Calculations on the short-circuited Pt/PbTiO3/Pt heterostructure (tetragonal P4mm film, all layers (001)-oriented) (17 cation planes thick, ending in PbO, fcc Pt strained to fit the film, abrupt single-domain model, with Ca in place of all the outermost cations at its top interface, polarized toward the top interface) with RPBE on r2SCAN+rVV10 geometries (remark: not checked against measurements; carriers spilled into the film in r2SCAN+rVV10, so barriers and fields reflect a pinned band edge, not the interface) yield an E_z in the film (+z along the out-of-plane polarization) of -3.9 MV/cm.

With HSE06 on r2SCAN geometries, we obtain for an O atom (bonded to 3 In and 1 Zn; 3.30 Å from the defect) at an O vacancy (charge 0; the missing O was bonded to 2 In and 1 Zn; nearest metals Zn at 1.7 Å, In at 1.7 Å, In at 2.1 Å, In at 3.2 Å and In at 3.4 Å) in In-Zn-O in the amorphous phase (In:Zn at. ratio 1:1) (remark: such values missed their lab check; a learned potential made the glass) a ¹⁷O C_Q of 1.69 MHz.

With DFT (PBEsol), we obtain for nickel incorporated on the silicon sublattice (Ni_Si) in zinc blende Ge0.5Si0.5 (F-43m, cubic) (ordered structure, neutral charge state) (remark: rough, as its electronic state depends on the k-points) a Ni-Ge bond length (4 nearest Ge atoms) of 2.28 Å.

With HSE06 on r2SCAN geometries, we obtain for a recoiling O atom in HfO2 (monoclinic baddeleyite structure, axes a < b < c, β = 99°, bonded to 3 Hf, 192-atom cell at 0 K, kicked about 3° off the line of one of its bonds, away from that neighbour, 33° from pointing at a bonded neighbour, 112° from the c axis, on a line that passes 1.0 Å from the O atom 2.3 Å ahead, one trajectory after a recoil of 29.7 eV) (remark: not checked against measurements) a trajectory maximum of E_pot − E_pot(perfect crystal) of 21.83 eV.